Computed values

Ba2Zn15Ga2 (R-3m)
functional: r2SCAN meta-GGA
Bader volume averaged over Ba sites: 24.7 Å³
Bader volume averaged over Zn sites: 16.5 Å³
Bader volume averaged over Ga sites: 18.1 Å³

Na$_2$NpO$_2$F$_4$ (C2/m, No. 12)
functional: r2SCAN meta-GGA
formation energy relative to the convex hull: 28 meV atom⁻¹
cohesive energy (E$_{coh}$): 4.84 eV atom⁻¹
D$_{calc}$: 5.15 g/cm3
formation enthalpy with spin-orbit coupling: -3.113 eV atom⁻¹